Cu2O3 in Fdd2, (010) surface, 5.9 Å film by r²SCAN+D3(BJ) -> ionization energy 6.95 eV
FeNiTe, two-dimensional crystal by LDA -> density of states within about 0.4 eV of the Fermi energy 0.813 states/eV per atom, spin polarisation of the electronic states near the Fermi level -22.69 %, max. atomic spin moment m_s 2.740 μB
Nb2Ru3Ni3Al4 in P1, neutral Nb-on-Ru antisite (site 1 of 3), 36-atom cell, from the pure elements by BEEF-vdW (remark: doubtful: it includes the strain energy of another functional's geometry) -> defect formation energy 1.16 eV
TiV3 in P4/nmm, (100) surface, 6.0 Å film by HSE06 (remark: doubtful: it includes the strain energy of another functional's geometry) -> E_surf 2.38 J m⁻²